First-principles data

DFT (r2SCAN) gives the (101) surface plane of MnMo5Ta6 (#71) a surface energy σ of 3.0 J m⁻².
DFT (r2SCAN) gives the (110) surface of FeCo7 (Fm-3m) a surface energy σ of 2.8 J m⁻².
DFT (r2SCAN) gives the (001) surface plane of AlNi7As2 (#139) (spin-unpolarized) a surface energy σ of 1.4 J m⁻².
DFT (r2SCAN) predicts that the (021) surface of Mg5P8 (C2/m) has a surface energy σ of 0.8 J m⁻².
DFT (r2SCAN) gives the (311) surface plane of normal spinel Al2MgO4 (remark: may be polar) a surface energy σ of 2.0 J m⁻². In the lab, Al2MgO4 (spinel, Fd-3m) shows a mean surface energy of 1.8 J/m² (surface enthalpy, average over faces, derived indirectly, oxide melt solution calorimetry).
DFT (r2SCAN) gives the (101) surface plane of Li2Cs2GeO4 (#2) a surface energy σ of 0.3 J m⁻².
DFT (r2SCAN) gives the (111) surface plane of GaNbGe (#43) a surface energy σ of 1.6 J m⁻².
r²SCAN+rVV10 predicts that the (100) surface plane of GaAs has a surface energy σ of 1.1 J m⁻². When GaAs (F-43m) is measured, the surface energy is 0.76 J/m² (single crystal, (110) face, double cantilever beam).
DFT-PBEsol gives the (110) surface of TiBe (Pm-3m) a surface energy σ of 2.7 J m⁻².
DFT (r2SCAN) gives the (301) surface of LiAlGeS4 (I-4) a surface energy σ of 0.6 J m⁻².
DFT (r2SCAN) gives the (110) surface plane of In4GeSb2Te (#121) a surface energy σ of 0.5 J m⁻².
DFT (r2SCAN) gives the (010) surface plane of AgY3 (#62) a surface energy σ of 1.2 J m⁻².
DFT (r2SCAN) predicts that the (0001) surface of Ti3GaC2 (P63/mmc) has a surface energy σ of 2.2 J m⁻².
r²SCAN+rVV10 gives the (010) surface plane of CaLi2I4 (#65) a surface energy σ of 0.3 J m⁻².
DFT (r2SCAN) gives the (101) surface plane of NiTiGe (#62) (spin-unpolarized) a surface energy σ of 2.1 J m⁻².
DFT (r2SCAN) predicts that the (10-14) surface of Co4GaSn3 (R3) has a surface energy σ of 1.0 J m⁻².
DFT (r2SCAN) predicts that the (201) surface plane of RhFe3 (#123) has a surface energy σ of 2.6 J m⁻².
DFT (r2SCAN) gives the (151) surface of MAB phase Mn2AlB2 (Cmmm) a surface energy σ of 2.3 J m⁻².
DFT (r2SCAN) gives the (001) surface plane of Cu13Li3 (#38) a surface energy σ of 1.4 J m⁻².
DFT (r2SCAN) predicts that the (021) surface plane of Pb4NaCs3 (#63) (alternative termination) (remark: may be polar) has a surface energy σ of 0.2 J m⁻².
DFT (r2SCAN) gives the (40-1) surface plane of Ga5Au6 (#8) a surface energy σ of 0.6 J m⁻².
DFT (r2SCAN) gives the (310) surface plane of beta-AuTi3 a surface energy σ of 2.2 J m⁻².
DFT (r2SCAN) predicts that the (201) surface plane of IrYSi (#62) has a surface energy σ of 1.6 J m⁻².
DFT (r2SCAN) gives the (111) surface plane of Ru2WMg (#225) a surface energy σ of 3.0 J m⁻².
DFT (r2SCAN) gives the (110) surface plane of L21 AlTaNi2 (spin-unpolarized) a surface energy σ of 2.2 J m⁻².
DFT (r2SCAN) predicts that the (11-20) surface plane of ScBiO3 (#161) (remark: perhaps lowered by a distortion) has a surface energy σ of 1.1 J m⁻².
r²SCAN+D4 predicts that the (0001) surface plane of SbSiTe3 (#148) has a surface energy σ of 0.1 J m⁻².
DFT (r2SCAN) gives the (110) surface plane of antiperovskite TlY3C a surface energy σ of 1.3 J m⁻².
DFT (r2SCAN) predicts that the (21-30) surface of Sc2Mn3Cu9Sb7 (P-6) has a surface energy σ of 0.5 J m⁻².
r²SCAN+rVV10 predicts that the (0001) surface of palmierite-type Ba3Nb2O8 (R-3m) has a surface energy σ of 0.9 J m⁻².
r²SCAN+rVV10 predicts that the (201) surface plane of P (#12) has a surface energy σ of 0.2 J m⁻².
DFT (r2SCAN) predicts that the (11-20) surface plane of Al5Mn (#167) has a surface energy σ of 1.0 J m⁻².